We ran PBEsol on MoVTe4 (P-6m2) and found that its largest atomic spin magnetic moment is 1.243 μB.
When CaNi2Si (R-3m) is calculated with r2SCAN, the D_calc is 4.580 g/cm3, the average nearest-neighbor distance is 2.443 angstrom, the unit-cell edge length a is 3.969 angstrom, the cell length c is 14.79 angstrom and the average of the 6 shortest interatomic distances from the Si site is 2.318 angstrom.
We ran HISS on ordered HgIn0.5Al0.5Br2 (P1) (on the lattice of Hg2InAlCl4) and found that its computed band-gap energy is 0.88 eV.
When Al3CuFe2 (P4/mmm) is calculated with r2SCAN, the ΔH_f is -0.18 eV per atom.
When Al2LaScSi2 (P-3m1) is calculated with PBEsol, the (ρλ)_c is 36.55 10⁻¹⁶ Ω m², the Hill-averaged Poisson ratio is 0.224, the longitudinal wave velocity of the polycrystalline aggregate is 6.320 km s⁻¹, the transverse wave speed c_T in a polycrystalline solid is 3.770 km s⁻¹ and the elastic-constant Debye temperature T_D is 459.7 K.
When In3AlP4 (Pm) is calculated with PET-MAD-S 1.6 (machine-learned potential) (remark: without LO-TO splitting), the highest-frequency Γ mode without LO–TO splitting is 405 cm-1.
We ran PBEsol on BiLaRb2S2Te2 (P2/m) and found that its hole eff. mass (directional harmonic avg.) is 0.947 mₑ, its polycrystalline shear modulus in the Voigt-Reuss-Hill approximation is 17.80 GPa, its VRH Young's modulus is 44.82 GPa, its maximum phonon frequency at Γ (simulation cell) is 208.8 cm-1, its Hill-averaged Poisson ratio is 0.259 and its longitudinal wave velocity of the polycrystalline aggregate is 3.288 km s⁻¹.
When Rb3K3Hg3Te2Se (Imm2) is calculated with r2SCAN+D4 (remark: doubtful: it includes the strain energy of another functional's geometry), the energy of mixing ΔE_mix (reference states: RbKHgTe and RbKHgSe, both in space group F-43m) is -1.032 meV/atom.
We ran LMBJ on ordered BaSe0.2S0.6Te0.2 (Cm) (remark: doubtful) and found that its electron band mass is 0.51 mₑ.
When BaIBr (Pnma) is calculated with rev-vdW-DF2 (remark: doubtful: it includes the strain energy of another functional's geometry), the ΔH_f is -2.38 eV per atom.
When K2MgGeS4 (I-42m) is calculated with r2SCAN, the static dielectric constant is 7.3.
We ran LDA on BiLi12Sb3 (Pm-3m) and found that its ΔH_f is -0.68 eV per atom.
When Br6NiPt (R-3) is calculated with LAK (remark: not the ground state), the magnetic moment per atom is 0.26 μ_B/atom.
When Ge3Se2Sn3Te4 (Cm) is calculated with r2SCAN+rVV10 (remark: doubtful: the cell's symmetry or starting geometry may have kept it from a lower structure; without LO-TO splitting), the highest-frequency Γ mode without LO–TO splitting is 174 cm-1.
When Cl6Na2PbSn (R3) (-3% uniaxial strain along [0001], other dimensions held) is calculated with r2SCAN, the lowest Γ-point phonon frequency excluding acoustic modes (imaginary reported as negative) is 53.75 cm-1, the average electronic part of the relative permittivity is 3.449, the static refractive index n(0) averaged over directions is 1.857 and the refractive index difference n_e − n_o is -0.019.
We ran r2SCAN on N5Ta2TiV2 (P3m1) and found that its intrinsic resistivity at 300 K is 42.0 μΩ-cm.